{"formula": "clean Ni(111) single-crystal surface", "case": "ordered monolayer of the alkyne C14H26 (R-C≡CH → RCC* + ½ H2, R = dodecyl), Γ = 5.5 molecules nm⁻², 2/cell", "xc": "r2SCAN+rVV10 on rev-vdW-DF2 geometries", "remark": "not checked against measurements", "ΔE_rxn per molecule (vs uncoated surface + gas, negative if favourable) [eV]": -2.91, "surface work function prior to functionalisation [eV]": 5.02}
{"formula": "clean Ru(10-10) single-crystal surface", "case": "ordered monolayer of the amine C6H7N (R-NH2 → RNH2*, R = phenyl), Γ = 4.36 molecules nm⁻², 2/cell", "xc": "rev-vdW-DF2", "remark": "not checked against measurements", "ΔE_rxn per molecule (vs uncoated surface + gas, negative if favourable) [eV]": -1.37, "monolayer formation energy per unit area from the uncoated surface and the gas (negative if favourable) [eV/nm²]": -6.0, "surface work function prior to functionalisation [eV]": 5.05}
{"formula": "clean Al(111) single-crystal surface", "case": "ordered monolayer of the carboxylic acid C5H10O2 (R-COOH → RCOO* + ½ H2, R = butyl), Γ = 3.63 molecules nm⁻², 1/cell", "xc": "rev-vdW-DF2", "remark": "not checked against measurements; a thicker slab binds a little more weakly", "ΔE_rxn per molecule (vs uncoated surface + gas, negative if favourable) [eV]": -2.08, "monolayer formation energy per unit area from the uncoated surface and the gas (negative if favourable) [eV/nm²]": -7.6}
{"formula": "pristine (10-10) surface of wurtzite ZnO", "case": "ordered monolayer of the carboxylic acid C9H18O2 (R-COOH → RCOO* + H*, R = octyl, H* on a surface anion), Γ = 4.47 molecules nm⁻², 3/cell", "xc": "r2SCAN+rVV10 on rev-vdW-DF2 geometries", "remark": "not checked against measurements", "ΔE_rxn per molecule (vs uncoated surface + gas, negative if favourable) [eV]": -2.71}
{"formula": "clean RuAl(110)", "case": "ordered monolayer of the phosphonic acid C4H11O3P (R-PO(OH)2 → RPO3* + H2, R = butyl), Γ = 3.99 molecules nm⁻², 1/cell", "xc": "r2SCAN+rVV10 on rev-vdW-DF2 geometries", "remark": "not checked against measurements; r2SCAN+rVV10's magnetism here may be an artefact", "ΔE_rxn per molecule (vs uncoated surface + gas, negative if favourable) [eV]": -2.10, "surface work function prior to functionalisation [eV]": 4.81}
{"formula": "clean Ta(110) single-crystal surface", "case": "ordered monolayer of the carboxylic acid C3H6O2 (R-COOH → RCOO* + ½ H2, R = ethyl), Γ = 5.21 molecules nm⁻², 2/cell", "xc": "optB88-vdW on rev-vdW-DF2 geometries", "remark": "not checked against measurements; a carboxylate has bent over, and binds through its carbon too", "ΔE_rxn per molecule (vs uncoated surface + gas, negative if favourable) [eV]": -3.36}
{"formula": "clean GaN(10-10)", "case": "ordered monolayer of the carboxylic acid C12H24O3 (R-COOH → RCOO* + H*, R = 11-hydroxyundecyl, H* on a surface anion), Γ = 4.06 molecules nm⁻², 2/cell", "xc": "rev-vdW-DF2", "remark": "not checked against measurements", "ΔE_rxn per molecule (vs uncoated surface + gas, negative if favourable) [eV]": -3.98, "monolayer formation energy per unit area from the uncoated surface and the gas (negative if favourable) [eV/nm²]": -16.1}
{"formula": "bare Co(0001)", "case": "ordered monolayer of the phosphonic acid C12H24F3O3P (R-PO(OH)2 → RPO3H* + ½ H2, R = 12,12,12-trifluorododecyl), 3.17 molecules per nm², 1 per cell", "xc": "optB88-vdW on rev-vdW-DF2 geometries", "remark": "not checked against measurements", "ΔE_rxn per molecule (vs uncoated surface + gas, negative if favourable) [eV]": -3.09}
{"formula": "bare m-HfO2(001) surface", "case": "ordered monolayer of the phosphonic acid C7H9O3P (R-PO(OH)2 → RPO3H* + H*, R = benzyl, H* on a surface anion), Γ = 3.79 molecules nm⁻², 2/cell", "xc": "BEEF-vdW on rev-vdW-DF2 geometries", "remark": "not checked against measurements; the surface may rebuild to a lower form; includes a rearrangement of the surface", "ΔE_rxn per molecule (vs uncoated surface + gas, negative if favourable) [eV]": -2.80}
{"formula": "clean Pt(111) single-crystal surface", "case": "ordered monolayer of the thiol C6H5F9S (R-SH → RS* + ½ H2, R = 1H,1H,2H,2H-perfluorohexyl), Γ = 2.5 molecules nm⁻², 1/cell", "xc": "BEEF-vdW on rev-vdW-DF2 geometries", "remark": "not checked against measurements", "ΔE_rxn per molecule (vs uncoated surface + gas, negative if favourable) [eV]": -1.62, "surface work function prior to functionalisation [eV]": 5.92}
{"formula": "clean TiN(100)", "case": "ordered monolayer of the carboxylic acid C12H24O3 (R-COOH → RCOO* + ½ H2, R = 11-hydroxyundecyl), Γ = 3.74 molecules nm⁻², 1/cell", "xc": "optB88-vdW on rev-vdW-DF2 geometries", "remark": "not checked against measurements", "ΔE_rxn per molecule (vs uncoated surface + gas, negative if favourable) [eV]": -3.78}
{"formula": "clean AlN(10-10)", "case": "ordered monolayer of the phosphonic acid C12H27O3P (R-PO(OH)2 → RPO3H* + H*, R = dodecyl, H* on a surface anion), Γ = 3.24 molecules nm⁻², 1/cell", "xc": "BEEF-vdW on rev-vdW-DF2 geometries", "remark": "not checked against measurements; protons moved, so the layer isn't quite the equation's product", "ΔE_rxn per molecule (vs uncoated surface + gas, negative if favourable) [eV]": -7.01}